Computed values

BeCdSeTe3Zn2 (Pm) by DFT-HSE06 (remark: doubtful: it includes the strain energy of another functional's geometry) → BeZn3SeTe3–BeCd3SeTe3 mixing energy (Amm2 endmembers as reference) 12.64 meV atom⁻¹
BeZnCd2SeTe3 (Amm2) by DFT-HSE06 (remark: doubtful: it includes the strain energy of another functional's geometry) → BeZn3SeTe3–BeCd3SeTe3 mixing energy (Amm2 endmembers as reference) 8.000 meV atom⁻¹